Computed values

Calculations on the reaction O-H* + HfCp2Cl2 → O-Hf(C5H5)Cl2* + CpH (HfCp2Cl2 = dichlorobis(cyclopentadienyl)hafnium) at a full inhibitor layer of (dimethylamino)trimethylsilane (bound by SiMe3(NMe2) + H* → SiC3H9* + C2H7N; 2.8 per nm²), less one molecule per cell, on a-SiO2 with a surface OH coverage of 4.1 per nm² (1.45 nm² supercell) with HSE06-D3(BJ)//r2SCAN+rVV10 (remark: not checked against measurements; one patch of a glass that a learned potential made; the slab has a lower form) yield an E_TS − E(separated reactants) of 1.26 eV, an activation energy E_a referenced to the adsorbed state of 2.21 eV, an increase in TS energy caused by the inhibitor, relative to the uninhibited surface, each at its best site of 1.14 eV, a reaction energy to the adsorbed products, relative to the separated reactants of 0.14 eV and an energy of the separated products relative to the separated reactants of 0.04 eV.
With HSE06-D3(BJ)//r2SCAN+rVV10, we obtain for the reaction RuO4 → RuO4* (in which the surface's Si-N bond parts) at a full inhibitor layer of CF3COOH (bound by CF3COOH + NH2* → C2O2F3* + NH3; 3.4 per nm²) on amorphous Si3N4 with 4.3 NH2 and 4.3 NH per nm² (1.16 nm² cell) (remark: not checked against measurements; from a constrained structure, not a true saddle; its edge-sharing tetrahedra may be unusually reactive; one patch of a glass that a learned potential made; the slab has a lower form) an E_TS − E(separated reactants) of 2.52 eV, an activation energy E_a referenced to the adsorbed state of 3.03 eV and an increase in TS energy caused by the inhibitor, relative to the uninhibited surface, each at its best site of 1.97 eV.
With optB88-vdW//r2SCAN+rVV10, we obtain for the reaction [C6H5N]H* + Hf(NMe2)4 → [C6H5N]Hf(NMe2)3* + HNMe2 (Hf(NMe2)4 = tetrakis(dimethylamido)hafnium) at a full inhibitor layer of aniline (bound by aniline + OH* → C6H6N* + H2O; 4.2 per nm²) on amorphous HfO2 with 6.7 OH per nm² (1.19 nm² cell) (remark: not checked against measurements; a higher saddle may lie on the way; an unconfirmed saddle; one patch of a glass that a learned potential made) an E_TS − E(separated reactants) of 0.80 eV and an activation energy E_a referenced to the adsorbed state of 1.77 eV.
With rev-vdW-DF2//r2SCAN+rVV10, we obtain for the reaction [C5H7O2]* + Ru(tmm)(CO)3 → [C5H7O2]Ru(tmm)(CO)2* + CO (Ru(tmm)(CO)3 = tricarbonyl(trimethylenemethane)ruthenium) at a full inhibitor layer of acetylacetone (enol) (bound by Hacac + OH* → C5H7O2* + H2O; 3.6 per nm²), less one molecule per cell, on a-Al2O3 with a surface OH coverage of 7.2 per nm² (1.11 nm² supercell) (remark: not checked against measurements; an unconfirmed saddle; one patch of a glass that a learned potential made; the slab has a lower form) an E_TS − E(separated reactants) of 1.51 eV and an activation energy E_a referenced to the adsorbed state of 1.88 eV.